Calculated properties

The C(O)–C(O) pair in quartz (silicon(IV) oxide) [P3221] was studied in r2SCAN meta-GGA, where its transition level above valence band (0/-1) equals 5.01 eV.

The V(Si) defect in orthorhombic Mg2GeSiN4 [Pmn21] was studied in r2SCAN with HSE06 band edges (remark: further charges may be stable), where its transition level above valence band (-3/-4) equals 3.75 eV and its transition level below conduction band (-3/-4) equals 0.22 eV.